DFT results

compound, case, method, remark, result
hydroxylated α-Al2O3(0001) with a bridging OH density of 15.3 nm⁻², "band of the bend of OH bonded to two Al (2 modes per cell) at the reacting site after the step O-H* + O-SiMe2(NMe2)* → (O)2SiMe2* + HNMe2 (earlier: SiMe2(NMe2)2 binds at O-H and loses NMe2 as HNMe2), cell covering 1.4 square nanometres", r2SCAN+rVV10, "such values missed their lab check in r2SCAN+rVV10; the product may have lower forms; less sure, as it couples to atoms that were held", intensity-weighted centroid of the harmonic frequencies 804 cm^-1; harmonic frequency of the deuterated isotopologue (D replacing H) 673 cm^-1
single Zr adatom on the W(100) surface, -, r2SCAN+rVV10, this method missed its lab check on barriers; the slab's magnetism may be an artefact, adatom migration barrier for hopping in the most favourable direction 1.173 eV; second-lowest directional hopping barrier for surface diffusion 1.329 eV
amorphous In-Ga-O with In:Ga = 3:1, "O atom (bonded to 3 In and 1 Ga; 2.94 Å from the defect) at an O vacancy (charge 0; the missing O was bonded to 2 In and 1 Ga; nearest metals In at 1.6 Å, Ga at 1.6 Å, In at 2.3 Å, In at 3.2 Å and Ga at 3.5 Å)", LAK on r2SCAN geometries, such values missed their lab check; a learned potential made the glass, ¹⁷O NMR quadrupolar coupling parameter C_Q 2.54 MHz
amorphous In-Ga-O with In:Ga = 1:2, "O atom (bonded to 3 Ga; 2.38 Å from the defect) at an O vacancy holding two H (charge +2; as one H on metal and a hydroxyl; the missing O was bonded to 3 Ga; nearest metals Ga at 1.8 Å, Ga at 2.3 Å, Ga at 2.7 Å, Ga at 3.0 Å and Ga at 3.0 Å)", r2SCAN meta-GGA, "not checked against measurements; a learned potential made the glass; without the cell's charged background, about 0.2 eV higher per unit of positive charge; with the core hole its sign may differ", O 1s BE shift (initial state only) vs. mean O BE of the defect-free film 0.59 eV; initial-state chemical shift of the O 1s XPS binding energy from the same atom's defect-free value 0.36 eV